First-principles data

When a single Co adatom on Ta(110) with Zn in a quarter of its top layer is calculated with r²SCAN+rVV10 (remark: not checked against measurements; functionals disagree on its spin; the added element's arrangement is assumed), the lowest hopping diffusion barrier is 0.841 eV and the adatom–substrate atom exchange barrier is 0.908 eV.
When 2H-WS2 (P63/mmc) with Cl on 1% of the S sites (3.7×10²⁰ cm⁻³) (bulk layered crystal, periodic array of neutral dopants, at the undoped r2SCAN+rVV10 lattice, site symmetry m) is calculated with r²SCAN+rVV10 (remark: not checked against measurements; another form is close in energy, and other methods may prefer it), the mean lattice strain Δa/a on cell relaxation is 0.034 %, the c-axis strain ε_c for an unconstrained cell is 0.073 %, the strain ⊥ c expected on cell optimisation is 0.014 %, the linear lattice strain per unit dopant concentration is 0.92 Å^3 and the calculated change in E_g due only to the lattice strain from the dopants is 0.004 eV.
When gaseous Al(Me-amd) (name: (N,N'-dimethylacetamidinato)aluminium) is calculated with G0W0@ωB97X-D3(BJ)//ωB97X-D3(BJ) (remark: not checked against measurements), the electron binding energy of occupied level 8, numbered downward from the highest with degenerate levels taken together is 14.7 eV, the electron binding energy of occupied level 9, numbered downward from the highest with degenerate levels taken together is 15.0 eV, the electron binding energy of occupied level 10, numbered downward from the highest with degenerate levels taken together is 15.9 eV, the electron binding energy of occupied level 11, numbered downward from the highest with degenerate levels taken together is 16.6 eV, the electron binding energy of occupied level 12, numbered downward from the highest with degenerate levels taken together is 16.7 eV and the electron binding energy of occupied level 13, numbered downward from the highest with degenerate levels taken together is 17.7 eV.
We ran r²SCAN on r²SCAN+rVV10 geometries on a freestanding (001)-oriented antipolar Pbca Hf₀.₅Zr₀.₅O₂ thin film with a thickness of 6 cation layers (indexed on a 10.0 × 5.2 × 5.1 Å cell, Hf and Zr in alternate planes, bare, doped with 1 La for Hf and 1 interstitial H per 53 Å² cell, dopants in the outermost cation layer) (remark: not checked against measurements; includes a lasting rearrangement of the host) and found that its solution energy relative to hexagonal La₂O₃, H₂O and monoclinic HfO₂ is -2.424 eV per La and its vacuum-level step change ΔΔE_vac (doped minus undoped, dopant side minus opposite side) is -0.47 eV.
We ran LAK on r²SCAN geometries on an O atom (bonded to 1 In and 2 Ga; 2.88 Å from the defect) at an O vacancy holding one H (charge +1; as H on metal; the missing O was bonded to 2 In and 2 Ga; nearest metals Ga at 1.8 Å, In at 2.2 Å, Ga at 2.3 Å, In at 2.4 Å and Ga at 3.4 Å) in non-crystalline In-Ga oxide of metal composition In:Ga = 2:1 (remark: such values missed their lab check; a learned potential made the glass; the structure isn't a minimum in HSE06; the sign means little, as η is near 1) and found that its C_Q(¹⁷O) is 4.69 MHz.
We ran DD-RSH-CAM on Cu incorporated on the Mg sublattice in ordered Mg₀.₅Zn₀.₅Se in P4̄m2 (chemically ordered alloy) (remark: less sure for a partly filled d or f shell; a charge may not be stable; this method missed its lab check) and found that its transition level (0/+2) above E_v is 0.20 eV and its transition level (0/+2) below E_c is 3.56 eV.
We ran RPBE on In at the coincidence interface of Ru(0001) with O-terminated α-quartz SiO2(0001) (one solute atom per 0.82 nm², matched at 13:4 surface cells, rotated by 13.9°, SiO2 strained by -0.9% and -0.9%) (remark: the same calculation in r2SCAN missed its lab check; an idealized interface, with no sites tried inside the SiO2; the fracture surfaces are metastable; the bare oxygen-rich face may have a lower form) and found that its solute-induced change in the work of separation per solute atom in the Rice-Wang model, solute on the Ru side after fracture (negative = embrittling) is -0.81 eV.
We ran RPBE ΔSCF on r²SCAN+rVV10 geometries on a surface O atom (bonded to H and Pt; 0.9 Å above the adsorbate-free surface's top heavy atom) beside the adsorbed product of the step Ru(dmbd)(CO)3 → C9H9O3Ru* + H* (Ru(dmbd)(CO)3 dissociates at a C-H bond of one of the diene's methyls; dmbd = 2,3-dimethylbutadiene) on Pt(111)-(2×2) with 0.25 ML of O in fcc sites (areal coverage of 0.94 per square nanometer) (remark: its lab check passed, but had no case like this; the program warned about the relaxation's electronic state; the product may have lower forms) and found that its O 1s core-level binding energy relative to E_F (calibrated against one experimental peak) is 529.54 eV.
We ran r2SCAN on a Ga atom (bonded to 5 O; to 4 O without the defect; 2.73 Å from the defect) at interstitial H (charge -1; as a hydroxyl; nearest metals Zn at 2.7 Å, Ga at 2.7 Å, Ga at 2.9 Å, In at 2.9 Å and Ga at 3.2 Å) in amorphous multicomponent oxide with In, Ga and Zn cations in a mole ratio of 1:3:2 (remark: not checked against measurements; a learned potential made the glass; metals trap two of the electrons, and in HSE06 such forms are almost never as stable as charge +1; without the cell's charged background, about 0.2 eV higher per unit of positive charge; with the core hole its sign may differ) and found that its initial-state ΔBE(Ga 1s) vs. the Ga mean in the defect-free film is 0.23 eV and its Ga 1s BE shift (initial state only, same atom, defective minus pristine) is -0.04 eV.
We ran transition-state theory with Eckart tunneling on PBE0-D3(BJ)//ωB97X-D3(BJ) (ωB97X-V for some structures) on the ligand-exchange reaction WCl₆ + Al(N(CH₃)₂)3 → W(N(CH₃)₂)Cl₅ + Al(N(CH₃)₂)2Cl in the gas phase (remark: not checked against measurements) and found that its log10 of the high-pressure-limit rate constant (cm³ molecule⁻¹ s⁻¹) at 100 °C is -14.1, its log10 of the high-pressure-limit rate constant (cm³ molecule⁻¹ s⁻¹) at 200 °C is -14.3, its log10 of the high-pressure-limit rate constant (cm³ molecule⁻¹ s⁻¹) at 300 °C is -14.5 and its log10 of the high-pressure-limit rate constant (cm³ molecule⁻¹ s⁻¹) at 400 °C is -14.6.
When chlorine loss from adsorbed MoCl₅ (MoCl₅* → MoCl₄* + Cl*) on the Mo/Si-terminated (110) slab of tetragonal MoSi₂ is calculated with harmonic transition-state theory on rev-vdW-DF2 (remark: this method missed its lab check on barriers), the lg(k_fwd/s⁻¹) at 200 °C is 8.6, the lg(k_fwd/s⁻¹) at 300 °C is 9.3, the lg(k_fwd/s⁻¹) at 400 °C is 9.9, the base-10 logarithm of the per-site reverse rate constant in s⁻¹ at 300 °C and unit coverages is 4.1 and the log10 γ at 300 °C, γ = reaction probability per gas-surface collision is 0.0.
We ran optB86b-vdW on r²SCAN geometries on vacancy-mediated La diffusion in tantalum aluminum carbide (Ta₂AlC) in P6₃/mmc (Al-site substitutional–vacancy pair, vacancy also on the Al site) (remark: the same calculation in r2SCAN missed its lab check; an upper bound) and found that its E_a for diffusion at constant c_v is 0.19 eV.
We ran HSE06 on a complex of C incorporated on the N sublattice and Mg incorporated on the B sublattice in c-boron nitride (charge -1, spin 1/2, about C3v symmetry, nucleus: N with 4 B at 1.55 to 1.58 Å, 2.6 Å from the atom with the most spin, mean of 6 alike) and found that its ¹⁴N A-tensor eigenvalue of smallest magnitude is 0.61 MHz, its ¹⁴N HFC principal value A_ii (second largest in magnitude) is 0.72 MHz, its A(¹⁴N) principal value (largest in magnitude) is 1.86 MHz and its core contribution to A_iso(¹⁴N) is -0.23 MHz.
When a Zn atom (bonded to 4 O at 1.86 to 2.01 Å) in amorphous multicomponent oxide with In, Ga and Zn cations in a mole ratio of 1:1:2 (defect-free, melt-quenched sample 8) is calculated with LAK on r²SCAN geometries (remark: such values missed their lab check; a learned potential made the glass), the ⁶⁷Zn quadrupole coupling constant (C_Q) is -17.9 MHz.
We ran PBEsol on Zn+Ge co-substituted GaN in the zinc blende structure (cation site fractions: Zn 12.5%, Ge 12.5%) (no applied stress, one SQS realization with cell contents Ga₃₆Zn₆Ge₆N₄₈) (remark: not checked against measurements) and found that its lattice parameter a is 4.500 Å.
When Re on Si's site in β-Si3N4 in P63/m (charge +2, spin 1/2, about Cs symmetry, nucleus: Si with 4 N at 1.71 to 1.77 Å, 3.05 Å from the atom with the most spin) is calculated with r²SCAN on HSE06 geometries (remark: the isotropic part lacks core polarization), the ²⁹Si isotropic hyperfine coupling constant is -38.9 MHz and the b(²⁹Si) (A∥ = a + 2b) is -2.89 MHz.